Fm-3m Au(111) on R3c LiTaO3(11-20)
functional: r2SCAN+rVV10 with HSE06 band edges
remark: this method failed a lab check: a barrier's change between two metals on one substrate
electron barrier: 1.65 eV
hole barrier: 3.59 eV

I-42d silica(110)/F-43m zinc selenide (100) junction
functional: r2SCAN+rVV10 with HSE06 band edges
valence offset (film less substrate): -3.12 eV
conduction offset (film less substrate): 2.36 eV

Fd-3m carbon(111) contacted by P6_3/mmc titanium(0001)
functional: r2SCAN+rVV10 with HSE06 band edges
remark: this method failed a lab check: a barrier's change between two metals on one substrate
electron barrier: 4.20 eV
hole barrier: 1.10 eV

P4_2/mnm zinc fluoride (110)/R-3m strontium cyanamide (01-12), lattice match 2
functional: r2SCAN+rVV10
work of separation: 0.943 J/m²
shortest distance across: 2.01 Å
interface dipole: 1.33 eV

Im-3m W(100) on Fm-3m NaBr(100)
functional: r2SCAN+rVV10 with HSE06 band edges
remark: this method failed a lab check: a barrier's change between two metals on one substrate
electron barrier: 0.595 eV
hole barrier: 4.74 eV

P6_3/mmc cobalt(0001)/R-3m sodium azide (01-12)
functional: r2SCAN+rVV10
remark: this method failed a lab check: work of separation
work of separation: 0.527 J/m²

Sc4VMo7B8C4 (Amm2)
functional: DFT-r2SCAN
volume: 10.9 Å³ per atom

Im-3m iron(110)/Pnma yttrium scandate (001)
functional: r2SCAN+rVV10
remark: this method failed a lab check: work of separation
work of separation: 1.95 J/m²

Rb3LuNb2O8 (P-3m1)
functional: DFT-r2SCAN
formation energy: -2.83 eV per atom

gallium nitride/amorphous BeSiO3 interface
functional: DFT-r2SCAN
remark: a learned potential made the glass
insulator density: 2.25 g/cm³
insulator's optical permittivity: 2.29

C2/c Bi2Se3O10(100)/Pca2_1 zirconia(110)
functional: r2SCAN+rVV10
work of separation: 0.978 J/m²
shortest distance across: 1.72 Å
interface dipole: 1.26 eV

P4_2/mnm titanium dioxide (110)/Imma silicon triboride (100) junction
functional: r2SCAN+rVV10 with HSE06 band edges
valence offset (film less substrate): -2.19 eV
conduction offset (film less substrate): -1.00 eV

P-3m1 BaMg2Bi2(10-11)/P31c silicon nitride (10-10) junction
functional: r2SCAN+rVV10 with HSE06 band edges
valence offset (film less substrate): 3.30 eV
conduction offset (film less substrate): -2.27 eV

Pm-3m TmTl(100)/Fm-3m lithium chloride (100), lattice match 2
functional: r2SCAN+rVV10
remark: this method failed a lab check: work of separation
work of separation: 0.901 J/m²

Mg2Zn2InNS4 (Pca21), (010) surface
functional: DFT-r2SCAN
ionization potential: 6.66 eV

C2/m Ni3Sn4(001)/P4_2/nmc zirconia(100)
functional: r2SCAN+rVV10
remark: this method failed a lab check: work of separation
work of separation: 0.868 J/m²